Computed values

formula	symmetry	method	ΔH_f [eV/atom]
monoclinic Dy15H4O15F11	No. 8	DFT-r2SCAN	-3.79
tetragonal lanthanum bismuth sulfide LaBiS	No. 129	r²SCAN+rVV10	-1.73
rhombohedral potassium hafnium nitride KHf4N5	No. 166	r²SCAN+rVV10	-1.79
tetragonal zirconium telluride Zr3Te	No. 86	DFT-r2SCAN	-0.56
rhombohedral ThY2CsAs2Te2	No. 166	DFT-r2SCAN	-1.65
rhombohedral ruthenium beryllium hydride RuBe2H6	No. 148	r²SCANh	-0.15
Cs3Nb9Sb7	P-6m2	r²SCAN+rVV10	-0.36
hexagonal Sr3BO3P	No. 194	r²SCAN+rVV10	-2.61
monoclinic bismuth magnesium aluminum telluride BiMg3Al5Te9	No. 6	r²SCAN+rVV10	-0.61
triclinic nickel vanadium oxide Ni6V2O9	No. 2	DFT-HSE06	-1.82
tetragonal intermetallic CaZrIr4Al3	No. 123	DFT-r2SCAN	-0.81
rhombohedral H3O13SbTe3	No. 160	DFT-r2SCAN	-1.07